Simulation summary

the reaction Al(CH3CH(CH2)CH3)I* → AlI* + CH3CH(CH2)CH3* on Al-terminated D023-ZrAl3(110) / r²SCAN+rVV10//rev-vdW-DF2 (remark: the same calculation in rev-vdW-DF2 missed its lab check) / E_a from the adsorbed reactant 0.48 eV